Simulation summary

Crystal; Space group; Case; Theory; Remark; Result
Al2At3; I41/amd; -; HSE06; doubtful: the k-mesh, or the interpolation on it, may be too coarse; density of states within about 0.2 eV of the Fermi level 0.174 states/eV per atom
Ge3C; R-3m; (0001)-plane biaxial strain: +1.6%; HSE06; -; "density of states within about 0.2 eV of the Fermi level 0.059 states/eV per atom; energy relative to the unstrained cell 6.038 meV/atom; mean in-plane stress, positive in tension 3.409 GPa"
YFe2Ga2C; P4/mmm; -; optB88-vdW+SOC; -; density of states within about 0.2 eV of the Fermi level 0.627 states/eV per atom
Cu3Au-type ZrPt3; -; -; LDA; -; "density of states within about 0.2 eV of the Fermi level 0.162 states/eV per atom; mean Fermi velocity 3.842 10⁵ m/s"
Mo5Nb3; P4/mmm; -; MS-PBEl; -; density of states within about 0.2 eV of the Fermi level 0.479 states/eV per atom
NbPd2Al3; P4/mmm; -; PBEsol; -; "density of states within about 0.2 eV of the Fermi level 0.334 states/eV per atom; shear modulus (Hill average) 59.61 GPa; Young's modulus (Hill average) 159.6 GPa; elastic constant C11 247.4 GPa; elastic constant C12 103.4 GPa; elastic constant C13 150.6 GPa"
Ti2MoCu6; P6/mmm; -; mBEEF; -; density of states within about 0.2 eV of the Fermi level 0.400 states/eV per atom
V5Al; Cmmm; at 15 GPa; HSE06; -; density of states within about 0.2 eV of the Fermi level 0.560 states/eV per atom